First-principles data

Mo(110), with half a layer of O in threefold hollows (2×1), surface Mo atom (bonded to H, O and 10 Mo; 1.2 Å below the adsorbate-free surface's top heavy atom) beside reacted BuSH (split into C4H9S (on Mo) and H (on Mo)), coverage 0.89 per nm² by RPBE ΔSCF on r2SCAN+rVV10 geometries (remark: its lab check passed, but had no case like this; other products may be lower) -> core-level Mo 3d5/2 binding energy (from the Fermi level, calibrated to one measured line) 228.03 eV, core-level Mo 3d5/2 binding-energy shift (relative to the substrate's own line) 0.13 eV